crystal	functional	remark	energy of the substitutional P above the most stable state of P there [eV]	energy of the pair of substitutional P and a vacancy on Rh sites above the most stable state of P there [eV]	energy of the P interstitial or interstitialcy above the most stable state of P there [eV]
P diffusion along the Σ11 (113)[1-10] symmetric tilt grain boundary in fcc Rh	r²SCAN	this method missed its lab check	0.11	1.13	0.00